First-principles data

| Compound | Symmetry | Method | Theoretical E_gap [eV] |
|---|---|---|---|
| CsRbCuBr4 | P21/m | HSE06 | 1.6 |
| CaIrSiO6 | P-31c | HSE06 | 1.7 |
| LaTi3O7 | P21/m | HSE06 | 1.3 |
| K3Ce2VS6 | C2/m | HSE06 | 1.5 |
| Li3Y2TiS6 | C2/m | HSE06 | 1.9 |
| CuInHfSe2S | Cmcm | r2SCAN | 0.7 |
| CsFeCrCl6 | C2 | HSE06 | 2.7 |
| CuNiGeS4 | Imma | HSE06 | 0.0 |
| YMnIrGe2 | I-4m2 | r2SCAN | 0.0 |
| RbLiHgBr4 | P21/m | r2SCAN+rVV10 | 2.6 |
| K2S2 | P-62m | GW (G₀W₀@r2SCAN) | 4.0 |
| Nb2VSe2S4 | P3m1 | HSE06 | 0.0 |
| MnTe2 | Pnnm | HSE06 | 0.0 |
| Ba2Sr3InAl5 | P-6m2 | r2SCAN | 0.0 |
| half-Heusler HfNiPb | - | HSE06 | 0.3 |
| C6H5ClN6 | Pc | HSE06 | 4.1 |